Relaxed structures from a DFT study of these cases:
- solid V(acac)3; molecular crystal
- gaseous V(acac)3

They can include metastable forms, forms that only their symmetry keeps from distorting, and reference structures, such as a clean host or a free molecule. Many lattices were held, and may come from another functional.

The crystal (VC15H21O6, net moment 16 μB), relaxed in rev-vdW-DF2 with the lattice free:
{"group": "Pbca", "cell": {"a": 13.352, "b": 16.233, "c": 14.973}, "sites": [["C", "8c", 0.0291, 0.2108, 0.1334], ["C", "8c", 0.0696, 0.0957, 0.5386], ["C", "8c", 0.0854, 0.5532, 0.7502], ["C", "8c", 0.094, 0.7264, 0.5938], ["C", "8c", 0.1197, 0.2048, 0.1919], ["C", "8c", 0.1217, 0.0074, 0.9537], ["C", "8c", 0.1423, 0.5719, 0.1924], ["C", "8c", 0.1515, 0.1518, 0.5068], ["C", "8c", 0.1681, 0.5901, 0.8055], ["C", "8c", 0.1834, 0.7178, 0.534], ["C", "8c", 0.1885, 0.068, 0.9067], ["C", "8c", 0.1946, 0.1461, 0.1713], ["C", "8c", 0.2208, 0.6318, 0.2231], ["C", "8c", 0.2243, 0.5405, 0.8642], ["C", "8c", 0.2357, 0.1669, 0.5596], ["H", "8c", 0.0043, 0.6233, 0.9746], ["H", "8c", 0.0079, 0.7293, 0.859], ["H", "8c", 0.0203, 0.595, 0.7485], ["H", "8c", 0.0268, 0.6641, 0.3464], ["H", "8c", 0.0385, 0.6778, 0.5784], ["H", "8c", 0.0482, 0.1997, 0.0628], ["H", "8c", 0.0552, 0.5039, 0.4116], ["H", "8c", 0.0558, 0.7146, 0.082], ["H", "8c", 0.0636, 0.0079, 0.2749], ["H", "8c", 0.0688, 0.603, 0.1904], ["H", "8c", 0.0735, 0.0372, 0.501], ["H", "8c", 0.0765, 0.082, 0.6102], ["H", "8c", 0.0946, 0.0336, 0.017], ["H", "8c", 0.1117, 0.5463, 0.6806], ["H", "8c", 0.1141, 0.72, 0.6646], ["H", "8c", 0.1368, 0.5204, 0.2402], ["H", "8c", 0.1592, 0.5518, 0.4658], ["H", "8c", 0.1595, 0.5474, 0.1257], ["H", "8c", 0.1875, 0.1125, 0.1085], ["H", "8c", 0.2055, 0.0248, 0.3691], ["H", "8c", 0.2383, 0.1394, 0.6261], ["O", "8c", 0.1253, 0.2459, 0.7587], ["O", "8c", 0.1378, 0.1826, 0.4272], ["O", "8c", 0.1566, 0.1434, 0.9054], ["O", "8c", 0.1808, 0.7429, 0.9591], ["O", "8c", 0.1872, 0.6667, 0.7919], ["O", "8c", 0.2026, 0.6679, 0.299], ["V", "8c", 0.2237, 0.2438, 0.8592]]}

The crystal (VC15H21O6, net moment 16 μB), relaxed in rev-vdW-DF2 with the lattice free:
{"group": "P2_1/c", "cell": {"a": 15.031, "b": 13.332, "c": 16.216, "beta": 90.1}, "sites": [["C", "4e", 0.0056, 0.6522, 0.3491], ["C", "4e", 0.0332, 0.683, 0.7826], ["C", "4e", 0.0365, 0.5704, 0.406], ["C", "4e", 0.048, 0.1216, 0.4927], ["C", "4e", 0.0582, 0.7364, 0.3344], ["C", "4e", 0.0929, 0.5937, 0.7737], ["C", "4e", 0.0947, 0.1885, 0.4321], ["C", "4e", 0.134, 0.5302, 0.2138], ["C", "4e", 0.1374, 0.2242, 0.9597], ["C", "4e", 0.1692, 0.6968, 0.1498], ["C", "4e", 0.1894, 0.642, 0.5723], ["C", "4e", 0.1924, 0.6208, 0.2063], ["C", "4e", 0.1953, 0.1677, 0.9098], ["C", "4e", 0.2222, 0.7199, 0.632], ["C", "4e", 0.2492, 0.5858, 0.945], ["C", "4e", 0.2506, 0.0848, 0.9465], ["C", "4e", 0.2758, 0.2187, 0.6311], ["C", "4e", 0.3047, 0.6683, 0.9081], ["C", "4e", 0.3058, 0.1393, 0.5718], ["C", "4e", 0.3076, 0.1211, 0.2032], ["C", "4e", 0.3276, 0.1965, 0.1447], ["C", "4e", 0.3615, 0.7259, 0.9583], ["C", "4e", 0.3659, 0.0302, 0.2085], ["C", "4e", 0.4058, 0.6879, 0.431], ["C", "4e", 0.4068, 0.0926, 0.7723], ["C", "4e", 0.4384, 0.236, 0.3314], ["C", "4e", 0.4512, 0.6206, 0.4922], ["C", "4e", 0.4594, 0.0706, 0.4047], ["C", "4e", 0.4658, 0.1822, 0.7831], ["C", "4e", 0.4921, 0.1527, 0.349], ["H", "4e", 0.002, 0.0746, 0.0362], ["H", "4e", 0.0178, 0.6, 0.0315], ["H", "4e", 0.0238, 0.0037, 0.8783], ["H", "4e", 0.041, 0.1567, 0.5536], ["H", "4e", 0.064, 0.5483, 0.2006], ["H", "4e", 0.078, 0.538, 0.8224], ["H", "4e", 0.0811, 0.5556, 0.7147], ["H", "4e", 0.0868, 0.0517, 0.4996], ["H", "4e", 0.1048, 0.6907, 0.1191], ["H", "4e", 0.1075, 0.5773, 0.4209], ["H", "4e", 0.1213, 0.658, 0.5514], ["H", "4e", 0.1242, 0.7392, 0.3626], ["H", "4e", 0.1329, 0.2055, 0.0251], ["H", "4e", 0.1404, 0.0041, 0.7751], ["H", "4e", 0.1558, 0.0279, 0.6696], ["H", "4e", 0.1635, 0.6141, 0.78], ["H", "4e", 0.1799, 0.6122, 0.9515], ["H", "4e", 0.1906, 0.5676, 0.6022], ["H", "4e", 0.2273, 0.064, 0.0083], ["H", "4e", 0.2341, 0.6389, 0.5185], ["H", "4e", 0.2476, 0.5203, 0.9035], ["H", "4e", 0.2508, 0.0191, 0.9051], ["H", "4e", 0.258, 0.1335, 0.5203], ["H", "4e", 0.2734, 0.5645, 0.0064], ["H", "4e", 0.3077, 0.066, 0.6033], ["H", "4e", 0.3202, 0.1106, 0.9518], ["H", "4e", 0.3362, 0.1118, 0.7797], ["H", "4e", 0.3452, 0.5258, 0.662], ["H", "4e", 0.359, 0.5068, 0.7686], ["H", "4e", 0.3646, 0.7083, 0.0241], ["H", "4e", 0.3712, 0.238, 0.3569], ["H", "4e", 0.3721, 0.1559, 0.5469], ["H", "4e", 0.3876, 0.0762, 0.4157], ["H", "4e", 0.3899, 0.1898, 0.1108], ["H", "4e", 0.4146, 0.5489, 0.4951], ["H", "4e", 0.4181, 0.0573, 0.712], ["H", "4e", 0.4232, 0.0348, 0.8189], ["H", "4e", 0.436, 0.0494, 0.1968], ["H", "4e", 0.4535, 0.6535, 0.5542], ["H", "4e", 0.4746, 0.5034, 0.8778], ["H", "4e", 0.4809, 0.1027, 0.0287], ["H", "4e", 0.4947, 0.0756, 0.4644], ["O", "4e", 0.041, 0.1809, 0.7574], ["O", "4e", 0.0731, 0.138, 0.1828], ["O", "4e", 0.0955, 0.1571, 0.3566], ["O", "4e", 0.2002, 0.2011, 0.6676], ["O", "4e", 0.2082, 0.1864, 0.833], ["O", "4e", 0.2413, 0.1263, 0.2529], ["O", "4e", 0.2624, 0.6234, 0.2521], ["O", "4e", 0.2929, 0.6858, 0.8306], ["O", "4e", 0.3001, 0.7043, 0.663], ["O", "4e", 0.4075, 0.6574, 0.3548], ["O", "4e", 0.4274, 0.642, 0.178], ["O", "4e", 0.4567, 0.6774, 0.752], ["V", "4e", 0.1414, 0.2242, 0.2557], ["V", "4e", 0.3605, 0.7248, 0.2565]]}

A free molecule (15 C, 21 H, 6 O and 1 V atoms, net moment 2 μB), relaxed in rev-vdW-DF2:
43
pbc="F F F"
H 0.835 2.035 -3.928
H -1.763 1.497 3.863
H 1.072 -4.085 0.075
H -2.587 1.762 -3.39
H -1.378 2.808 -4.202
H -2.143 3.313 -2.66
H 3.759 1.647 -2.122
H 3.125 1.484 -3.793
H 3.451 0.036 -2.785
H -4.103 -0.339 2.098
H -3.485 -0.112 3.767
H -3.049 -1.568 2.813
H 1.358 2.922 3.303
H -0.217 3.266 4.09
H 0.216 4.028 2.525
H -1.579 -3.55 -2.087
H -0.109 -4.56 -1.903
H -0.143 -3.186 -3.055
H 3.1 -2.243 2.194
H 2.317 -3.851 2.058
H 1.661 -2.597 3.162
O -1.034 1.358 -1.263
O 1.584 0.626 -1.005
O -1.696 -0.198 0.997
O 0.222 1.733 1.206
O -0.397 -1.361 -1.154
O 1.003 -0.95 1.196
C 0.628 1.635 -2.936
C -1.376 1.216 2.883
C 0.796 -3.031 0.056
C -0.68 1.769 -2.424
C 1.693 1.103 -2.203
C -2.036 0.205 2.179
C -0.298 1.958 2.355
C -0.008 -2.584 -1.005
C 1.266 -2.211 1.093
C -1.748 2.458 -3.231
C 3.083 1.074 -2.776
C -3.238 -0.483 2.765
C 0.287 3.109 3.128
C -0.478 -3.54 -2.067
C 2.136 -2.776 2.184
V -0.048 0.185 -0.003

A free molecule (15 C, 21 H, 6 O and 1 V atoms, net moment 2 μB), relaxed in rev-vdW-DF2:
43
pbc="F F F"
H -0.777 3.996 1.174
H -3.114 -2.956 1.35
H 3.79 -0.52 -2.372
H -2.964 3.956 0.306
H -3.734 2.339 0.404
H -3.111 2.917 -1.148
H 2.632 3.325 1.261
H 2.009 2.749 2.813
H 1.365 4.268 2.111
H -2.042 -3.877 -1.831
H -3.201 -2.567 -2.103
H -3.523 -3.781 -0.823
H -2.768 -2.38 3.611
H -2.126 -0.719 3.834
H -1.034 -2.104 3.978
H 1.288 0.799 -4.362
H 3.038 0.992 -4.019
H 1.842 2.18 -3.404
H 4.087 -1.992 0.763
H 4.678 -2.157 -0.922
H 3.432 -3.271 -0.27
O -1.501 1.04 -0.178
O 1.059 1.236 0.847
O -1.031 -1.626 -0.874
O -0.568 -0.838 1.697
O 0.647 0.431 -1.817
O 1.613 -1.367 -0.006
C -0.577 2.968 0.872
C -2.3 -2.316 1.01
C 2.844 -0.48 -1.831
C -1.602 2.265 0.22
C 0.689 2.434 1.161
C -1.981 -2.32 -0.364
C -1.572 -1.608 1.969
C 1.822 0.321 -2.348
C 2.687 -1.312 -0.703
C -2.925 2.924 -0.062
C 1.723 3.257 1.879
C -2.742 -3.195 -1.323
C -1.909 -1.721 3.431
C 2.028 1.114 -3.609
C 3.798 -2.232 -0.272
V 0.033 -0.169 -0.05
